crystal & symmetry & system & functional & result \\
\hline
tetragonal Ni$_{2}$Pd$_{9}$Te & P4/mmm, No. 123 & neutral vacancy on the Pd sublattice (site 4 of 4), 24-atom cell & PBEsol & N(E) within ~0.4 eV of E$_{F}$ 1.341 states/eV per atom; spin polarization ratio near the Fermi energy -31.39 %; max. atomic spin moment m$_{s}$ 0.755 μB \\
monoclinic Cr$_{7}$Se$_{8}$ & C2/m, No. 12 & S-for-Se substitution (site 1 of 3), 1 in 16 & PBEsol & N(E) within ~0.4 eV of E$_{F}$ 0.637 states/eV per atom; spin polarization ratio near the Fermi energy 4.31 %; total spin magnetic moment of the cell 7.032 μB; max. atomic spin moment m$_{s}$ 2.964 μB \\
tetragonal Hg$_{19}$Cs$_{5}$ & I4/m, No. 87 & Au-for-Hg substitution (4-fold site), 1 in 19 & LDA & N(E) within ~0.4 eV of E$_{F}$ 0.367 states/eV per atom \\
monoclinic Sn$_{3}$TiS$_{4}$Te$_{4}$ & C2/m, No. 12 & - & r²SCAN & N(E) within ~0.4 eV of E$_{F}$ 0.336 states/eV per atom \\